DFT results

When cation-substituted wurtzite AlN with 12.5 Mg and 12.5 Zr atoms per 100 cation sites and the dopants filling neighboring c-plane layers one at a time (zero stress, Al36Mg6Zr6N48 supercell, homogeneous polarization switching via the layered hexagonal phase) is calculated with r2SCAN+rVV10, the mean anion–cation relative displacement is 1.234 Å and the effective charge per anion over the polarization reversal path is -2.88 e.

We ran DD-PBE0 on HSE06 geometries on vanadium replacing Al in AlN (charge +1, spin 1/2, about Cs symmetry, nucleus: V with 4 N at 1.87 to 1.91 Å, part of the defect and with the most spin) (remark: transition-metal guests' couplings missed their lab check; sensitive to the k-mesh; the orbital term is left out, and may be large) and found that its isotropic part of the ⁵¹V A tensor is -85.9 MHz and its axial anisotropy (A∥ − A_iso)/2 of the ⁵¹V hyperfine tensor is -102 MHz.

When an O vacancy near the interface of monoclinic ZrO2(001) on amorphous SiO2 (0.8 Å into the monoclinic ZrO2 from interface 2, at a site bonded to 2 Zr) is calculated with DFT-HSE06 (remark: one site in one model; one charge is only metastable; a lower electronic state wasn't relaxed; this method missed its lab check), the (-1/-2) charge transition level above the VBM of monoclinic ZrO2 is 5.58 eV, the EC(m-ZrO2) − E(-1/-2) is -0.37 eV, the thermodynamic transition level ε(-1/-2) relative to the valence band maximum of amorphous SiO2 is 6.21 eV and the E_CBM(a-SiO2) − ε(-1/-2) is 1.27 eV.

We ran rev-vdW-DF2 on H abstraction from CH3CH2I* forming CH2CH2I* and H* on Ir(111) functionalized with 3.1 acac per nm² (1.61 nm² cell, acac: acetylacetonate) (remark: the layer has a lower arrangement that the search missed; the barrier may be too high, as the path starts above the reactants' lowest state; the layer rearranges into a higher form than its reference, and a lower one may exist; the search may have missed a lower arrangement of the layer) and found that its length of the breaking C-H bond in the transition state is 1.38 Å, its transition-state imaginary-mode wavenumber with immobile slab atoms, sign dropped is 653 cm-1, its Bader charge on the adsorbate in the transition state (net) is -0.12 e and its ΔZPE‡ (forward) is -0.17 eV.

When C at the Σ11 (113)[1-10] symmetric tilt grain boundary in fcc Au (most stable site, one solute atom per 0.71 nm²) is calculated with DFT-r2SCAN, the smallest C-Au spacing around the C solute is 2.07 Å, the Bader charge of the C solute is -0.43 e and the Voronoi volume of the C solute is 11.9 Å^3.

We ran DD-RSH-CAM on W on Sb's site in stibnite Sb2S3 (Pnma) (on the 4c site with 5 S neighbours at a mean 2.70 Å) (remark: the carriers may be the host's own) and found that its lowest stable charge state is -2 e.

When Y on Hf's site next to Zr on Hf's site in HfO2 (Pca21) (charge +1, spin 1, about C1 symmetry, nucleus: Y with 7 O at 2.14 to 2.42 Å, part of the defect, 4.63 Å from the atom with the most spin) is calculated with DD-PBE0 on HSE06 geometries (remark: the electron may be partly the host's own), the net spin within the atom's Voronoi cell is 0.003 electrons.

We ran transition-state theory on RPBE with r2SCAN+rVV10's prefactor on a single Nb adatom at a type-A step edge (square microfacet) of Ag(111) (remark: the same calculation in r2SCAN+rVV10 missed its lab check on barriers; the adatom is metastable, as it's lower once it enters or rearranges the surface; the prefactor is assumed, and may be tenfold off; only a scale, as the barrier is under 3 kT) and found that its step-down rate per path via exchange with a step-edge atom at 25 °C is 5.8e+11 s⁻¹, its step-down rate per path via exchange with a step-edge atom at 100 °C is 6.5e+11 s⁻¹, its step-down rate per path via exchange with a step-edge atom at 250 °C is 7.3e+11 s⁻¹ and its step-down rate per path via exchange with a step-edge atom at 400 °C is 7.9e+11 s⁻¹.